Calculated properties

SbAsTa₂O₈ in No. 34 by GGA-PBE (remark: doubtful: the cell and its end members may not have kept one structure) → formation energy referenced to the Pnna phases of AsTaO₄ and SbTaO₄ -4.107 meV/atom